Simulation summary

Ti2Ir2Co2GaAl (P-4m2, #115), neutral Co_Ti center (site 1 of 2), 32-atom cell, from the pure elements by r²SCAN (remark: doubtful: it includes the strain energy of another functional's geometry) → formation energy 2.12 eV
Mg3CdZn2S6 (Cm, #8), neutral V_Mg center (site 2 of 3), 36-atom cell, from the pure elements by GGA-PBEsol → formation energy 5.90 eV
Mn6ZnGeN2 (P4/mmm, #123), neutral N_Zn center, 40-atom cell, from the pure elements by GGA-PBEsol → formation energy 2.09 eV
Mg4Sc5Au (P4/mmm, #123), neutral V_Mg center (8-fold site), 40-atom cell, from the pure elements by HSE06 (remark: doubtful: it includes the strain energy of another functional's geometry) → formation energy 1.98 eV
Ir3RhIn4 (I4/mmm, #139), neutral V_Ir center (8-fold site), 32-atom cell, from the pure elements by r2SCAN+SOC (remark: doubtful: it includes the strain energy of another functional's geometry) → formation energy -0.11 eV
AgRhF5 (C2/c, #15), neutral V_F center (site 1 of 3), 28-atom cell, from the pure elements by optPBE-vdW (remark: doubtful: it includes the strain energy of another functional's geometry) → formation energy 2.93 eV
TiPtS2Se2 (Pm), neutral Pt vacancy, 24-atom cell, from the pure elements by PET-MAD-S 1.6 (machine-learned potential) (remark: doubtful: it includes the strain energy of another functional's geometry) → formation energy 2.70 eV
Mg6ZnGa (C2/m, #12), neutral Mg_Zn center, 32-atom cell, from the pure elements by r²SCAN → formation energy 0.03 eV
PdAu6Cu (P4/mmm), neutral O interstitial, 32-atom cell, from the pure elements by HSE06 (remark: doubtful: it includes the strain energy of another functional's geometry) → formation energy 1.80 eV
InMnTiS3 (Cmcm), neutral Mn-on-Ti antisite, 36-atom cell, from the pure elements by PET-OMat-S (machine-learned potential) (remark: not the ground state) → formation energy 2.43 eV
MoSiC2 (R3m), neutral Mo vacancy (site 1 of 2), 32-atom cell, from the pure elements by TM (remark: doubtful: it includes the strain energy of another functional's geometry) → formation energy 3.13 eV
CaIrNi (C2/m, #12), neutral V_Ir center, 36-atom cell, from the pure elements by PET-MAD-S 1.6 (machine-learned potential) → formation energy 1.98 eV
Nb2Cr3Co (R-3m), neutral Nb vacancy, 24-atom cell, from the pure elements by PET-OMat-S (machine-learned potential) → formation energy 3.52 eV
Mg3WPt12 (P4/mmm), neutral Pt vacancy (site 5 of 5), 32-atom cell, from the pure elements by r²SCAN → formation energy 1.61 eV
ordered W0.25Mo0.75Ru3 (P-6m2, #187), neutral Mo_Ru center (next to 3 Mo, 8 Ru and 1 W), 48-atom cell, from the pure elements by HSE06 (remark: doubtful: it includes the strain energy of another functional's geometry) → formation energy 0.48 eV
Cd3Zn2SSe4 (Cm, #8), neutral Zn_i center, 30-atom cell, from the pure elements by LDA (remark: doubtful: it includes the strain energy of another functional's geometry) → formation energy 1.73 eV